## ScIn3O6 (#2)
r2SCAN results
formation enthalpy: -2.30 eV atom⁻¹

## Ba3Zn3N4 (#2)
r2SCAN results
formation enthalpy: -0.37 eV atom⁻¹

## TaMo2C2 (#12), non-spin-polarized
r2SCAN results
formation enthalpy: -0.33 eV atom⁻¹

## NiHf2GeTe5 (R3m)
r2SCAN+rVV10 results
formation enthalpy: -0.56 eV atom⁻¹

## HfP (Fm-3m)
r2SCAN+rVV10 results
formation enthalpy: -1.38 eV atom⁻¹

## CuMgV2O6 (#13)
r2SCAN+U results
formation enthalpy: -2.30 eV atom⁻¹

## Ba4CaGe (#129)
r2SCAN results
formation enthalpy: -0.37 eV atom⁻¹

## AgGa2ZrO6 (#13)
r2SCAN results
formation enthalpy: -2.13 eV atom⁻¹

## SrTi3O4 (#63)
r2SCAN+U results
formation enthalpy: -2.71 eV atom⁻¹

## NaSr2ReO6 (#14)
r2SCAN results
formation enthalpy: -2.53 eV atom⁻¹

## MoNSeO7 (#2)
r2SCAN+rVV10 results
formation enthalpy: -1.09 eV atom⁻¹

## Mn2Co5Sb (#38)
r2SCAN results
formation enthalpy: -0.07 eV atom⁻¹

## NiSi2Sb (#11)
r2SCAN+rVV10 results
formation enthalpy: -0.23 eV atom⁻¹

## La2AlCr2N5 (#14)
r2SCAN results
formation enthalpy: -1.20 eV atom⁻¹

## CuCoAuSe3 (#14)
r2SCAN+rVV10 results
formation enthalpy: -0.21 eV atom⁻¹

## CdFe4V2O12 (R3m)
HSE06 results
formation enthalpy: -1.90 eV atom⁻¹

## La2Cu2O5 (#84)
r2SCAN+U results
formation enthalpy: -2.45 eV atom⁻¹

## Ge5Si3O16 (Cmmm)
HSEsol results
formation enthalpy: -2.21 eV atom⁻¹

## Sr3BiO5 (#1)
r2SCAN results
formation enthalpy: -2.39 eV atom⁻¹

## ZnGeC (#1), non-spin-polarized
r2SCAN results
formation enthalpy: 0.08 eV atom⁻¹

## Ta3V (#223)
r2SCAN results
formation enthalpy: 0.02 eV atom⁻¹

## NiAu4S3 (#6)
r2SCAN+rVV10 results
formation enthalpy: -0.14 eV atom⁻¹

## Sc2SnO5 (#15)
r2SCAN+rVV10 results
formation enthalpy: -3.11 eV atom⁻¹

## Cr3Be3C (Fd-3m)
PBEsol results
formation enthalpy: -0.21 eV atom⁻¹